First-principles data

1. hexagonal TlSc$_3$N$_2$ (space group P6$_3$/mmc, No. 194), (10-12) facet: DFT-r2SCAN WF 3.1 eV
2. tetragonal PbZrO$_4$ (space group I4$_1$/a, No. 88), (001) facet: G₀W₀@r2SCAN, with the vacuum from r2SCAN G0W0 electron affinity of the most stable surface 5.18 eV, ionisation energy of the most stable surface (G₀W₀) 8.21 eV
3. orthorhombic Sc$_3$As$_2$Se (space group Immm, No. 71), neutral vacancy on the Se sublattice: DFT-r2SCAN total magnetic moment change ΔM upon vacancy formation 0.00 μB
4. orthorhombic Zr$_2$Be$_3$Si (space group Fmmm, No. 69), (111) facet: DFT-r2SCAN E$_{surf}$ 2.1 J/m^2
5. orthorhombic LaPdIn$_4$ (space group Cmcm, No. 63): DFT-r2SCAN E$_{form}$ -0.6 eV per atom
6. orthorhombic Ca$_{24}$Mg$_7$ScO$_{32}$ (space group Fmmm, No. 69): r2SCAN0 E$_{form}$ -3.1 eV per atom
7. triclinic TlGa$_{31}$O$_{48}$ (space group P1, No. 1): r2SCANh E$_{form}$ -2.0 eV per atom
8. orthorhombic Ti$_2$Rh$_5$Sn (space group Pbam, No. 55): r2SCAN+rVV10 theoretical electronic band gap 0.0 eV
9. orthorhombic Rb$_3$OCl (space group Pnma, No. 62): DFT-HSE06 theoretical smallest direct band-gap energy E$_g$,dir 1.88 eV
10. hexagonal ordered Hf$_{0.5}$Zr$_{0.5}$ (space group P-6m2, No. 187), (11-23) facet: DFT-r2SCAN E$_{surf}$ 2.1 J/m^2
11. Ta2Te (space group P4/nmm): rev-vdW-DF2 V/N 22 Å^3/atom
12. monoclinic Sc$_2$InSe$_4$ (space group C2/m, No. 12): DFT-HSE06 theoretical electronic band gap 2.0 eV
13. NaCa2IO6 (space group P21/c), (011) surface: band alignment in G0W0 (on r2SCAN's bands) ionisation energy of the most stable surface (G₀W₀) 6.85 eV, G0W0 electron affinity of the most stable surface 0.90 eV
14. Y3Cu4InW8O32 (space group C2), no spin: DFT-HSE06 theoretical electronic band gap 2.3 eV
15. BiCd4O(BO3)3 (space group Cm): DFT-r2SCAN E$_{form}$ -1.9 eV per atom
16. orthorhombic NaGaO$_2$ (space group Pna2$_1$, No. 33): DFT-r2SCAN energy separation to the next conduction band at the CBM 3.73 eV, minimum splitting between the top two valence bands near the VBM 0.00 eV, m$_h$* along the lightest direction 1.83 m_0, largest principal effective mass of holes 7.99 m_0, energy separation between the VBM and the opposite-spin valence band edge 0.00 eV, splitting between the top two valence bands at the VBM 0.05 eV
17. orthorhombic MgCd$_2$Se$_3$ (space group Imm2, No. 44): DFT-HSE06 E$_{form}$ -1.0 eV per atom
18. monoclinic Bi$_2$Te$_2$O$_7$ (space group C2/m, No. 12): DFT-HSE06 theoretical smallest direct band-gap energy E$_g$,dir 4.17 eV, theoretical band gap with SOC 3.41 eV
19. Ba8Bi16O47S (space group Cm): HSEsol theoretical band gap with SOC 2.41 eV, mass density 7.09 g/cm³, energy relative to competing phases 137 meV atom⁻¹
20. TaCo2B4 (space group Immm), (112) surface: DFT-r2SCAN adsorption energy of the undissociated H$_2$O molecule with the r²SCAN meta-GGA -0.98 eV
21. SrMnSi2 (space group Cmcm), (061) surface: DFT-r2SCAN E$_{surf}$ 0.8 J/m^2
22. hexagonal Ti$_2$Ga (space group P6$_3$/mmc, No. 194), (10-12) facet: DFT-r2SCAN E$_{surf}$ 1.9 J/m^2
23. monoclinic PbMg$_8$Cd$_7$Se$_8$S$_8$ (space group Cm, No. 8): HSEsol theoretical electronic band gap 2.0 eV
24. monoclinic IrV$_3$O$_9$ (space group C2/c, No. 15): r2SCAN+U E$_{form}$ -2.0 eV per atom